Simulation summary

With DFT-HSE06, we obtain for the (110) surface of La2AsSb in P4/mmm (18.9 Å film) (remark: doubtful: it includes the strain energy of another functional's geometry) a surface energy of 0.51 J/m². Calculations on Au1 Ca2 Pt1 (010) in Amm2, orthorhombic (5.8-Å-thick slab) with DFT (LDA) (remark: doubtful: it includes the strain energy of another functional's geometry) yield a surface energy of 1.09 J/m². With r2SCAN+SOC, we obtain for O1 Si1 Zr3 (100) in Cmcm, orthorhombic (3.5-Å-thick slab) (remark: doubtful: it includes the strain energy of another functional's geometry) a surface energy of 1.81 J/m². With DFT-PBEsol, we obtain for Al1 Cu2 In1 Te4 (100) in I-42m, tetragonal (12.2-Å-thick slab) a surface energy of 0.55 J/m².